DFT results

At the r2SCAN with half a core hole level, an O atom (neighbours Ga at 1.89 Å (which has 4 O), In at 2.09 Å (5 O), In at 2.11 Å (5 O)) in In-Ga-Zn oxide (amorphous, 2:1:1 metal atomic ratio) (pristine, quenched model 6, 1 eV broadening, energies calibrated against the measured ZnO peak) (remark: not checked against measurements; a learned potential made the glass) shows an O K-edge XAS peak cross-section (1st of 2 peaks) of 0.87 Mb and a maximum cross-section σ$_{max}$ of O K-edge absorption peak 2 of 2 of 1.16 Mb.
At the HSE06 on r2SCAN+rVV10 geometries level, the antipolar Pbca phase of Hf$_{0.5}$Zr$_{0.5}$O$_2$ with Ba substituted on 6.25% of the cation sites and 3.12% of the O sites vacant for charge compensation (film constrained in plane to the (111) net of the polar phase, biaxially strained by -2%, own lowest-energy orientation, alloy modeled by one Hf$_{15}$Zr$_{15}$Ba$_2$O$_{62}$ SQS) (remark: not checked against measurements) shows a calculated E$_{gap}$ (counting any defect levels) of 5.55 eV.
According to r2SCAN, Y impurity in Os (P6$_3$/mmc, no. 194) (remark: this method missed its lab check on differences between solutes) has an equilibrium activation energy for diffusion by the vacancy mechanism, relative to its most stable site of 5.39 eV.
At the PBEsol ΔSCF on r2SCAN+rVV10 geometries level, a surface Zn atom (bonded to H and 3 O; 0.1 Å above the adsorbate-free surface's top heavy atom) beside reacted Si2H6 (split into H4Si2 (on O and Zn) and 2 × H (on Zn)) on adsorbate-free wurtzite-type ZnO(10$\bar{1}$0) (at a coverage of 0.75/nm²) (remark: its lab check passed, but had no case like this; other products may be lower) shows a ΔE$_B$(Zn 2p3/2) relative to the substrate line of 0.85 eV.
At the B3LYP-D4/C-PCM with no outer waters level, aqueous [Ce(P2O7)(H2O)6]⁻ (square antiprismatic, doublet, ligand bound by 2 phosphoryl O; ligand, in any protonation state: pyrophosphate) shows a highest harmonic frequency of 3840 cm^-1.
According to LAK ΔSCF on r2SCAN geometries, an O atom (of a hydroxyl; neighbours Ga at 2.09 Å (which has 5 O), In at 2.13 Å (6 O), In at 2.48 Å (5 O); H at 0.964 Å; 0.96 Å from the defect) at interstitial H (charge -1; as a hydroxyl; nearest metals Ga at 2.3 Å, Ga at 2.4 Å, In at 2.5 Å, Ga at 2.6 Å and In at 2.9 Å) in In-Ga-Zn oxide (amorphous, 1:2:1 metal atomic ratio) (remark: a learned potential made the glass; metals trap two of the electrons, and in HSE06 such forms are almost never as stable as charge +1; includes a lasting rearrangement of the glass; without the cell's charged background, about 0.2 eV higher per unit of positive charge) has an O 1s core-level shift (CLS) from the mean O binding energy in the pristine film of 0.95 eV.
At the LAK on r2SCAN geometries level, an O atom (bonded to 3 In and 1 Zn; 2.61 Å from the defect) at interstitial H (charge -1; as H on metal; nearest metals In at 1.9 Å, In at 1.9 Å, In at 2.5 Å, In at 3.1 Å and In at 3.4 Å) in amorphous In-Zn-O with In:Zn = 2:1 (remark: such values missed their lab check; a learned potential made the glass; the structure isn't a minimum in HSE06; usually not the lowest form at this charge; includes a lasting rearrangement of the glass) shows a C_Q(¹⁷O) of 3.03 MHz.
At the r2SCAN on r2SCAN+rVV10 geometries level, the reaction Ge-Ge + H2S → Ge-SH + H-Ge of one molecule with one Ge-Ge bond in vitreous GeSe (for cleavage of one 2.59 Å bond chosen for its low TS energy, with attack on Ge bound to 3 Se and 1 Ge, the leaving-group Ge joined to 2 Se and 2 Ge at 95°, 100° and 168° to the cleaved bond) (remark: not checked against measurements; a learned potential made the glass) shows an energy of the molecular precursor state relative to the gas-phase molecule plus the empty glass of 0.45 eV.